First-principles data

r²SCAN molecular dynamics gives one impact of a neutral 25 eV He atom on bare W(100) surface (incident at 90° to the surface plane, undeflected path 1.65 Å from one W and 1.80 Å from a second, both in the topmost layer, target temperature 0 K, depth increasing inward from the highest host atom) (remark: one trajectory, not a mean) a ΔE_pot at 12.5 fs of 21.67 eV, a ΔE_pot at 13.8 fs of 12.85 eV, a ΔE_pot at 21.7 fs of 6.96 eV, a ΔE_pot at 28.2 fs of 3.98 eV, a ΔE_pot at 32.4 fs of 1.28 eV and a ΔE_pot at 38.4 fs of 1.20 eV.
r²SCAN molecular dynamics gives one impact of a neutral 50 eV Ar atom on bare Si(100), with buckled dimers (p(2×2)) (incident at 55° from the normal, on a line that passes 0.80 Å from Si at the top and 1.31 Å from Si 1.4 Å below the top, slab at 0 K, depths below the host's highest atom, negative above it) (remark: one trajectory, not a mean) a ΔE_pot at 23.5 fs of 6.60 eV, a ΔE_pot at 30.1 fs of 4.19 eV, a ΔE_pot at 49 fs of 14.84 eV, a ΔE_pot at 68.2 fs of 9.72 eV, a ΔE_pot at 93.7 fs of 19.68 eV and a ΔE_pot at 112.8 fs of 18.68 eV.